DFT results

* rhombohedral CuTePSe (R3m): HSEsol calculated lowest direct bandgap 0.294 eV
* Au2GeSe3 (Cmc21), +1.5% biaxial strain in the (100) plane: mTASK calculated lowest direct bandgap 1.998 eV
* tetragonal CdTeMoO6 (P-421m), uniaxial strain ε = +1% along [110]: rVV10 calculated lowest direct bandgap 3.134 eV; vs experiment: unstrained CdTeMoO6 (tetragonal, P-421m): band gap = 3.59 eV
* TiSiC2 (P63mc), +2.4% shear strain between [0001] and [11-20]: HSE06 hybrid DFT calculated lowest direct bandgap 1.887 eV